First-principles data

DFT (r2SCAN) run on tetragonal La₄Zn₃Si (space group P4/mmm, #123) finished: field gradient Vzz (Si) = 1.90 ×10²¹ V/m², field gradient's asymmetry (Si) = 0.00
r2SCAN+U+rVV10 run on hexagonal FrVBr₃ (space group P6₃/mmc, #194) finished: distance to the next valence band of its spin = 0.00 eV
r2SCAN+rVV10 shifted to the HSE06 gap run on triclinic C₁₁H₁₀Cl₂CuIN₂S₂ (space group P-1, #2) finished: refractive index at long wavelengths = 1.86, electronic permittivity = 3.48, refractive index at 589 nm = 1.94, birefringence at long wavelengths = 0.157, birefringence at 589 nm = 0.173, Abbe number = 11
DFT (r2SCAN) run on orthorhombic PuRhH₅ (space group Immm, #71) finished: volume = 9.0 Å³/atom
DFT (r2SCAN) run on hexagonal Eu₃WO₆Cl₃ (space group P6₃/m, #176) finished: field gradient Vzz (W) = -50.1 ×10²¹ V/m², field gradient's asymmetry (W) = 0.00, field gradient Vzz (O) = 2.65 ×10²¹ V/m², field gradient's asymmetry (O) = 0.73, quadrupole coupling size (O) = 1.64 MHz, highest NQR line (O) = 0.453 MHz
DFT (r2SCAN) run on cubic V₆InGe (space group Pm-3, #200) finished: interband ε2 (3 eV) = 20, interband ε2 (5 eV) = 9.1
DFT (r2SCAN) run on tetragonal Ca₂CuAu₄Ge₃ (space group P-4m2, #115) finished: width of hyperbolic range = 0.00 eV, mean interband ε2 from 800 to 2500 nm = 28
r2SCAN+U run on Rb2Ca2NpO6 (space group C2/m) finished: nearest neighbours (Np–O) = 2.07 Å, nearest neighbours (Ca–O) = 2.35 Å, nearest neighbours (Rb–O) = 2.89 Å